Simulation summary

first transition state in the aqueous cleavage of the Si-H bond of Si(GeH3)2(SiH3)-H (a cluster model of SiGe) by HF, 3 further explicit waters, etchant at 1 mol/L, associative path; at this point: Si-F forms and 2 H transfers by B3LYP-D4/C-PCM -> Si-H bond distance (bond to the leaving group) 1.488 Å, absolute value of the imaginary frequency 385 cm⁻¹, incipient Si–F bond length 1.926 Å, attack angle relative to the bond to the leaving group 86 degrees
near-interfacial H_i defect in an a-Al2O3/a-InGaZnO4 stack, 6.5 Å into the amorphous InGaZnO4 from interface 2, bonded to 1 O at charge +1, bonded to 2 Zn at charge -1, Fermi level at the VBM of amorphous InGaZnO4, against H2 molecules by HISS (remark: one site in one model; not checked against measurements) -> formation energy of the defect with charge q = +1 -3.83 eV, formation energy of the defect with charge q = -1 4.64 eV
Mo(OH)Cl4* + H* → MoCl4* + H2O* step on the (111) surface of Mo by optB88-vdW//rev-vdW-DF2 (remark: this method puts whole depositions too far uphill) -> ΔE_rxn (species adsorbed separately) 1.11 eV
amorphous indium gallium zinc oxide with an atomic ratio of In:Ga:Zn = 2:2:1, O atom (bonded to 1 In, 1 Ga and 1 Zn; to 2 In, 1 Ga and 1 Zn without the defect; 3.75 Å from the defect) at interstitial H (charge +1; as a hydroxyl; nearest metals Ga at 2.3 Å, Ga at 2.4 Å, Ga at 2.6 Å, Zn at 2.7 Å and In at 2.7 Å) by HSE06 on r²SCAN geometries (remark: such values missed their lab check; a learned potential made the glass) -> ¹⁷O quadrupolar coupling constant C_Q 5.34 MHz
gas-phase dissociative ionization e⁻ + InMeF(dmp) → InF(dmp)⁺ + CH3 + 2 e⁻, dmp: 3-dimethylaminopropyl by PBE0-D3(BJ)//ωB97X-D3(BJ) (remark: not checked against measurements) -> reaction threshold energy from thermochemistry at 0 K 8.60 eV
gas-phase reaction SiMe3(NiPr2) → SiHMe3 + iPrN=CMe2 by ωB97M-V//PBE0-D3(BJ) (remark: not checked against measurements) -> H_TS − H_reactants at 298 K, single step 322.0 kJ mol⁻¹, Gibbs free energy of activation at 298 K and 1 bar (one step) 326 kJ mol⁻¹, Gibbs free energy of activation at 500 K and 1 bar (one step) 327 kJ mol⁻¹, Gibbs free energy of activation at 700 K and 1 bar (one step) 329 kJ mol⁻¹
gas-phase reaction Zr(NEt2)4 → Zr(NHEt)(NEt2)3 + C2H4 by PBE0-D3(BJ) (remark: not checked against measurements) -> ΔH_rxn at 298 K 87.8 kJ mol⁻¹, reaction entropy at 298 K and 1 bar 164 J/(mol K)
bare (100) face of MgO, surface Mg atom (bonded to 5 O, and to O of the adsorbate; level with the adsorbate-free surface's top heavy atom; one of 3 alike) beside intact adsorbed W(CO)6, coverage 0.71 per nm² by r²SCAN ΔSCF on r²SCAN+rVV10 geometries (remark: its lab check passed, but had no case like this; its calibration, in a metal, may not carry over) -> Mg 2p3/2 XPS binding energy referred to the vacuum level of the surface before adsorption and calibrated to a single measured peak 53.76 eV
non-crystalline Ga-Zn oxide of metal composition Ga:Zn = 1:1, Zn atom (bonded to 4 O; 3.94 Å from the defect) at interstitial H (charge +1; as a hydroxyl; nearest metals Ga at 2.4 Å, Ga at 2.4 Å, Ga at 2.9 Å, Ga at 3.1 Å and Ga at 3.7 Å) by LAK on r²SCAN geometries (remark: such values missed their lab check; a learned potential made the glass) -> nuclear quadrupole coupling constant C_Q of ⁶⁷Zn 27.8 MHz
the gas-phase reaction AlH2(hfac) → Al(hfac) + H2, hfac: hexafluoroacetylacetonate by CCSD(T)//ωB97M-V (remark: the same calculation in ωB97M-V missed its lab check on main-group barriers) -> transition-state enthalpy relative to reactants at 298 K, one step 313.2 kJ mol⁻¹
gaseous RhFCl2⁻, quartet, anion of: dichlorofluororhodium by ωB97X-D3(BJ) (remark: a ground state's spin is unsure) -> internuclear separation R(Rh–F) 1.990 Å, distance from the rhodium centre to a ligand chlorine atom 2.352 Å, Cl–Rh–Cl angle 121 degrees, narrowest Cl–Rh–F angle 119 degrees, widest angle at rhodium between Rh–Cl and Rh–F bonds 120 degrees
an isolated pair of neutral As and Ba atoms, lowest electronic state found by scalar-relativistic r²SCAN -> HOMO level at 0.7 Å separation -2.10 eV, HOMO level at 0.8 Å separation -3.00 eV, HOMO level at 0.9 Å separation -2.86 eV, HOMO level at 1 Å separation -2.70 eV, HOMO level at 1.1 Å separation -2.38 eV, HOMO level at 1.2 Å separation -2.07 eV
parallel bilayer of H-MoTe2 midway between AbA BcB and AbA CaC stacking, at +2% biaxial strain, sites lettered from the bottom, anions in capitals by r²SCAN+rVV10 (remark: not checked against measurements) -> energy difference ΔE with respect to the AbA BcB stacking order 20.56 meV per unit cell, interlayer separation measured between the facing planes of atoms 3.663 Å
tetragonal YAu2 in I4/mmm by DFT-PBEsol (remark: not checked against measurements) -> square of the intraband plasma energy along the a axis 23.5 eV², squared Drude plasma frequency (ħω_p)² along c 24.2 eV²
Al0.67Sc0.33N in the NaCl (B1) structure with 6.25% germanium on the metal sites and compensating metal vacancies on 2.08% of them, stress-free, one quasi-random Al28Sc16Ge3N48 cell by r²SCAN+rVV10 -> average effective coordination number of Al 5.8, mean Al bond length 2.064 Å, average effective coordination number of Sc 5.9, mean Sc bond length 2.165 Å, average effective coordination number of Ge 5.8, mean Ge bond length 2.049 Å
the reaction CH3CH2NHCH3* → CH3CHNHCH3* + H* on Ru(0001) by optB88-vdW//rev-vdW-DF2 (remark: not checked against measurements) -> ΔE_rxn (species adsorbed separately) -0.20 eV
gas-phase dissociation InMe3(PH3)⁺ → InMe2(PH3) + CH3⁺ by ωB97M-V//ωB97X-D3(BJ) (remark: not checked against measurements) -> dissociation energy (T = 0 K) 4.93 eV
clean C54-TiSi2(001) surface, reaction Hf(NMe2)4 → C8H23HfN4* + H* (by C-H scission; Hf(NMe2)4 = tetrakis(dimethylamido)hafnium) at a full inhibitor layer of butanal (bound by butanal → C4H7O* + H*; 3.8 per nm²), 1.57 nm² cell, gas at 10 Pa by transition-state theory on rev-vdW-DF2//r²SCAN+rVV10 (remark: not checked against measurements; an unconfirmed saddle; the inhibitors move aside, over an unknown barrier; the slab has a lower form; with estimated vibrations) -> Arrhenius activation energy for reaction from the adsorbed state (250 °C) 0.99 eV, log10(k/s⁻¹) from the adsorbed state at 250 °C -1.5, log10 of the reaction probability per surface collision at 250 °C -13.1
the aqueous cleavage of the Si-C bond of SiF3-CH3 (a cluster model of a low-k organosilicate) by acid hydrolysis with H3O⁺, 4 further explicit waters, etchant at 1 mol/L, associative path by r²SCAN-D4/SMD//B3LYP-D4 (remark: this method missed its lab check; probably too high, as the hydronium must stay beside the bond) -> overall free-energy barrier ΔG‡ (25 °C, largest climb from the reactants or any earlier minimum) 151.5 kJ mol⁻¹, per-bond log10 TST rate (rate in s⁻¹) for 1 M etchant at T = 25 °C -13.7
InGaZnO4 in the amorphous state, Ga atom (with a share of the trapped electrons; neighbours O at 1.92, 1.94 and 1.94 Å; nearest metal Zn at 2.48 Å; 3.1 Å from the defect) at interstitial H (charge -1; as a hydroxyl; nearest metals Ga at 2.4 Å, Ga at 2.5 Å, Zn at 2.8 Å, Ga at 2.9 Å and Ga at 3.1 Å) by DFT-r2SCAN (remark: a learned potential made the glass; metals trap two of the electrons, and in HSE06 such forms are almost never as stable as charge +1) -> additional s electron count in the atom's sphere compared with its defect-free value 0.11
2×1-reconstructed Si0.5Ge0.5(100) surface, one H per dimer atom, etch step (*Ge)2(*SiH)GeH + H2O(g) → (*Ge)2(*SiH)Ge(OH) + H2(g) (H2O replacing H), 1.22 nm² cell by transition-state theory on RPBE//r²SCAN+rVV10 (remark: r2SCAN+rVV10 missed its lab check on barriers; one random arrangement of the alloy) -> log10 of the gas-surface reaction rate per open site in s⁻¹ at 1 Torr and 25 °C, gas phase as the initial state -25.7, log10 of the gas-surface reaction rate per open site in s⁻¹ at 1 Torr and 250 °C, gas phase as the initial state -13.6, log10 of the gas-surface reaction rate per open site in s⁻¹ at 1 Torr and 600 °C, gas phase as the initial state -7.1
acid ionization [SeO2(OH)2](aq) ⇌ H⁺(aq) + [SeO3(OH)]⁻(aq) by ωB97M-V/SMD//B3LYP-D4 with no outer waters and a literature proton hydration energy (remark: this method missed its lab check; the method's mean absolute error on like measurements is 4.1 log units) -> −log₁₀ K_a (T = 25 °C) -7.0, standard Gibbs free energy of reaction at 25 °C -39.9 kJ mol⁻¹
WSi2 in I4/mmm, interstitial Co by DFT-r2SCAN -> q_Bader(Co) -2.51 e, atomic magnetic moment of cobalt 0.0 μB, relaxation volume 15.9 Å³, shortest cobalt-silicon distance 2.03 Å, shortest cobalt-tungsten distance 2.60 Å
Si(111) whose top-layer Si atoms each carry one F, etch step (*Si)2SiF2 + HF(g) → (*Si)SiF3 + *SiH (HF breaking the Si-Si back bond; once the site has reacted with 1 F2), 1.15 nm² cell by HSE06-D3(BJ)//r²SCAN+rVV10 (remark: r2SCAN+rVV10 missed its lab check on barriers; an adsorbed atom starts beneath the surface) -> intrinsic barrier from the adsorbed state 1.38 eV, energy of the transition state relative to the isolated reactants 1.25 eV, overall barrier (largest rise from any state to a later one) 1.38 eV